Computed values

Crystal, Space group, Case, Method, Result
tetragonal yttrium dicarbide, I4/mmm, -1% uniaxial strain along [110], PBEsol, D(E) averaged from about 0.2 eV below to about 0.2 eV above EF 0.253 states/eV per atom; mean magnitude of the group velocity on the Fermi surface 9.364 10⁵ m/s; ΔE vs. the undeformed cell 0.968 meV atom⁻¹; stress along the uniaxial loading direction (positive for tension) -2.334 GPa
rhombohedral RbCd₄P₂Sb, R3̄m, on the lattice of RbCd4P2As, rev-vdW-DF2, D(E) averaged from about 0.2 eV below to about 0.2 eV above EF 0.074 states/eV per atom
CaScGa, P4/nmm, -, r²SCAN, D(E) averaged from about 0.2 eV below to about 0.2 eV above EF 0.346 states/eV per atom
tetragonal La₂AsSe, P4/mmm, -, r²SCAN, "D(E) averaged from about 0.2 eV below to about 0.2 eV above EF 0.392 states/eV per atom; mean magnitude of the group velocity on the Fermi surface 6.643 10⁵ m/s; direction-averaged Drude plasma frequency 4.070 eV; bare in-plane plasma frequency ωp,ab 4.046 eV; Drude ħω_p (c-axis component) 4.118 eV; orientation-averaged ρλ product 20.87 10⁻¹⁶ Ω m²"
tetragonal TaMnRu₂, P4/mmm, -, optB88-vdW+SOC, D(E) averaged from about 0.2 eV below to about 0.2 eV above EF 0.545 states/eV per atom; largest on-site spin moment 3.303 μ_B; maximum absolute local orbital moment 0.036 μ_B
trigonal LaLu₂NO₂, P3̄m1, -, r²SCAN, "D(E) averaged from about 0.2 eV below to about 0.2 eV above EF 0.129 states/eV per atom; direction-averaged Drude plasma frequency 3.197 eV; bare in-plane plasma frequency ωp,ab 3.487 eV; Drude ħω_p (c-axis component) 2.519 eV; orientation-averaged ρλ product 33.53 10⁻¹⁶ Ω m²; basal-plane resistivity scaling figure of merit (ρ0λ) 28.94 10⁻¹⁶ Ω m²"
rhombohedral MgZr₂N, R3̄m, -, HSE06, D(E) averaged from about 0.2 eV below to about 0.2 eV above EF 0.491 states/eV per atom; mean magnitude of the group velocity on the Fermi surface 3.893 10⁵ m/s
tetragonal Ag₂Rh₅, I4/mmm, -, PBEsol, D(E) averaged from about 0.2 eV below to about 0.2 eV above EF 1.148 states/eV per atom; polycrystalline shear modulus in the Voigt-Reuss-Hill approximation 101.4 GPa; VRH-averaged elastic modulus E 263.2 GPa; single-crystal elastic constant C11 414.2 GPa; single-crystal elastic constant C12 106.0 GPa; single-crystal elastic constant C13 157.2 GPa